Simulation summary

r²SCAN+rVV10 with HSE06 band edges gives the cubic LuNiSb(110)/hexagonal MoTe2(0001) heterointerface a valence offset (film less substrate) of 0.899 eV and a conduction offset (film less substrate) of 0.0343 eV.

r²SCAN+rVV10 gives the trigonal SrSb2O6(10-12)/cubic SrTiO3(100) interface a work of separation of 1.54 J/m², a shortest distance across of 1.93 Å and an interface dipole of 0.363 eV.

r²SCAN+rVV10 gives the rhombohedral NaScO2(10-14)/tetragonal SnF4(001) interface a work of separation of 0.317 J/m², a shortest distance across of 2.39 Å and an interface dipole of -1.87 eV.

r²SCAN+rVV10 predicts that the MgCu2-type YNi2(111)/face-centered cubic Al(111) interface has a work of separation of 3.47 J/m², a shortest distance across of 2.35 Å and a contact potential of -0.428 eV.